Computed values

Within DFT (PBEsol), a (11-20)-oriented CoIr3Ru3 surface (R3m, No. 160) (5.3 Å thick film) is found to have a surface energy per unit area of 3.29 J/m^2. a (10-10)-oriented W2NiCoP4 surface (P-3m1, No. 164) (8.6 Å thick film) was studied in PET-OMat-S (machine-learned potential), where its surface energy per unit area equals 1.64 J/m^2. a (010)-oriented AlGa3Sc2N6 surface (Cmmm, No. 65) (6.4 Å thick film) was studied in HSE06 hybrid DFT, where its surface energy per unit area equals 0.86 J/m^2. Within HSE12, a (001)-oriented NbTi2CN2 surface (I4/mmm, No. 139) (12.8 Å thick film) (remark: doubtful: it includes the strain energy of another functional's geometry) is found to have a surface energy per unit area of 1.41 J/m^2. Within DFT (PBEsol), a (101)-oriented tetragonal silver tantalate surface (4.8 Å thick film) is found to have a surface energy per unit area of 0.58 J/m^2. a (100)-oriented AuKTe2 surface (P4/mbm, No. 127) (16.1 Å thick film) was studied in SCAN+rVV10 (remark: doubtful: it includes the strain energy of another functional's geometry), where its surface energy per unit area equals 0.24 J/m^2. a (010)-oriented zinc metasilicate surface (Pnc2, No. 30) (14.4 Å thick film) was studied in vdW-DF3-opt2 (remark: doubtful: it includes the strain energy of another functional's geometry), where its surface energy per unit area equals 1.11 J/m^2. The (110) surface of Ti4Al5 (I4/mmm) (6.1 Å film) was studied in EAM (force field), where its surface energy per unit area equals 1.30 J/m^2. a (110)-oriented Sn4AuPd2 surface (C2/m, No. 12) (3.7 Å thick film) was studied in PET-OMat-S (machine-learned potential), where its surface energy per unit area equals 0.58 J/m^2. a (100)-oriented AlGa4N3P2 surface (C2, No. 5) (11.5 Å thick film) was studied in vdW-DF3-opt2 (remark: doubtful: it includes the strain energy of another functional's geometry), where its surface energy per unit area equals 2.05 J/m^2. Within r2SCAN+rVV10, a (110)-oriented NiK2O2 surface (I4/mmm, No. 139) (8.3 Å thick film) is found to have a surface energy per unit area of 0.32 J/m^2. a (11-20)-oriented AuLaO surface (R-3m, No. 166) (8.1 Å thick film) was studied in r2SCAN+D3(BJ)-ATM, where its surface energy per unit area equals 0.87 J/m^2.